DFT results

With PBEsol, we obtain for a (11$\bar{2}$0)-oriented ILaNiO$_6$ surface in P312 (t$_{film}$ = 7.8 Å) an ionization potential of 5.4 eV.
With HSE06, we obtain for a neutral Te vacancy (site 4 of 7) in Cd8SeTe7 in R3m (48-atom cell) a theoretical largest spacing between adjacent energy levels near the Fermi level of 1.340 eV and a theoretical energy gap between occupied and unoccupied states of 1.340 eV.
With HSE06, we obtain for vanadium replacing molybdenum (site 3 of 3) in a sheet of Mo$_3$S$_2$Se$_8$W$_2$ (substitution level 1/6) (remark: doubtful) an ionization potential of 5.6 eV.
Calculations on $\mathrm{Sc_{La}}$ in orthorhombic lanthanum gallate (substitution level 1/8) with MACE-MPA-0+D3(BJ) (machine-learned potential) yield a ΔE$_{sub}$ of 1.2 eV.
Calculations on the (11$\bar{2}$0) facet of Ru-Ni-Cu compound Ru$_2$NiCu$_5$ in P3m1 (t$_{film}$ = 3.9 Å) with PBEsol yield a WF of 4.5 eV.
Calculations on the Mn-Fe-Al compound MnFeAl$_4$ in P4/mmm with PBEsol+SOC yield a magnetization M of 0.2 Bohr magnetons per atom.
With HSE06, we obtain for the potassium barium antimonide KBaSb in F$\bar{4}$3m (remark: doubtful) a harmonic mean of the directional hole effective masses of 1.101 m0.
With HISS, we obtain for the (0001) surface of Ta3Mo4 in R-3m (6.5 Å film) a WF of 3.6 eV.
With MS0, we obtain for Re substituting for Si in HfSiO4 in I41/amd (25% Re) a net magnetic moment of the simulation cell (spin only) of 3 Bohr magnetons and a maximum local spin moment of 2.241 Bohr magnetons.
Calculations on the (110) surface of BeCN2 in I-42d (13.6 Å film) with PBEsol yield a surface energy σ of 0.3 J/m^2.
Calculations on a (110)-oriented Ge$_3$Ni$_2$O$_8$ surface in C2/m (t$_{film}$ = 14.6 Å) with vdW-DF2 yield a magnetization M of 0.3 Bohr magnetons per atom.
With PBEsol, we obtain for Ag$_2$Cr$_2$S$_6$Si in C2/m (remark: not the ground state) a lowest optical-branch frequency at the BZ center (negative for an imaginary mode) of 14.66 cm⁻¹.
With SevenNet-0 (machine-learned potential), we obtain for Mn3Fe4 in Fmm2 a ΔE$_f$ of -0.1 eV/atom.
Calculations on K3GaH6 in Fm-3m with HSE12s yield a theoretical band gap of 2.7 eV.
Calculations on Sr2IrNiO6 in I4/m with MACE-MPA-0 (machine-learned potential) yield a volume per atom of 13 Å3/atom.
With r2SCAN, we obtain for K2TlPO4 in I-42m a ΔE$_f$ of -2.1 eV/atom.